With DFT-HSE06, we obtain for rhombohedral CaPdCuZn in R3m, no. 160 a formation energy of -0.46 eV per atom.

Calculations on Cd2Si2PSbAs2 in C2 with DFT (LDA) yield a formation energy of -0.06 eV per atom.

With DFT (LDA), we obtain for hexagonal Al3P2As in P63mc, no. 186 a formation energy of -0.55 eV per atom.

Calculations on Sn3Se2 in I4/mmm with BEEF-vdW yield a formation energy of -0.19 eV per atom.

Calculations on tetragonal YCuIn5 in P4/mmm, no. 123 with DFT-HSE06 yield a formation energy of -0.29 eV per atom.

With PET-MAD-S 1.6 (machine-learned potential), we obtain for rhombohedral ordered In0.75Al0.25Sb in R3m, no. 160 a formation energy of -0.23 eV per atom.

Calculations on rhombohedral LuScO2 in R-3m, no. 166 with DFT-r2SCAN yield a formation energy of -3.15 eV per atom.

Calculations on Ag2ZnGeTe4 in I-42m with SCAN (remark: doubtful: it includes the strain energy of another functional's geometry) yield a formation energy of -0.14 eV per atom.

With DFT-r2SCAN, we obtain for trigonal CsIrO2 in P-3m1, no. 164 a formation energy of -0.84 eV per atom.

With DFT-r2SCAN, we obtain for tetragonal ordered BeCd0.5Hg0.5Se2 in I-4, no. 82 a formation energy of -0.70 eV per atom.

Calculations on rhombohedral Ti7TaC4 in R3m, no. 160 with MACE-MPA-0 (machine-learned potential) yield a formation energy of -0.67 eV per atom.

With SevenNet-0 (machine-learned potential), we obtain for rhombohedral La2ZnTiO6 in R-3, no. 148 a formation energy of -3.01 eV per atom.